Simulation summary

r2SCAN+rVV10 gives Na(110) grown on NbPd₃(101), lattice match 2 a work of separation of 1.83 J/m², a shortest distance across of 2.77 Å and a contact potential of -1.68 eV.
r2SCAN+rVV10 gives P3121 BeF2(10-10) on I-42d CuInS2(101) a work of separation of 0.747 J/m², a shortest distance across of 2.07 Å and an interface dipole of 1.04 eV.